First-principles data

formula & case & functional & remark & segregation energy from the film's middle (negative if favorable) [eV per Nd] \\
\hline
unsupported 6-cation-layer (001) slab cleaved from ferroelectric o-HfO2 (Pca21) & polar axis [001], 1×2 slab with 2 OH⁻ added to the positively poled face and 2 H⁺ to the negatively poled face, 2 Hf replaced by Nd and 1 O removed per 52 Å² cell, Nd in the outermost cation layer of the negatively poled face & r²SCAN+rVV10 & this method missed its lab check; the doped film is only metastable with the dopants in the middle & -0.713 \\